Simulation summary

According to DFT-r2SCAN, diffusion of the pair of substitutional O and a vacancy on N sites along the Σ13 (510)[001] symmetric tilt grain boundary in rock-salt TiN (remark: not checked against measurements) has an E_seg relative to the same defect in bulk TiN (negative = bound) of -0.51 eV.